[r2SCAN+U] rhombohedral Cr1 F6 Mo1 (No. 148): D_calc = 4.23 g/cc, E_compound − E_competing phases = -6 meV atom⁻¹
[DFT (r2SCAN)] rhombohedral Ca1 Mg1 N1 (No. 166): D_calc = 2.53 g/cc, E_compound − E_competing phases = 104 meV atom⁻¹, cohesive energy per atom = 3.61 eV atom⁻¹, DOS at the Fermi level = 0.09 per eV per atom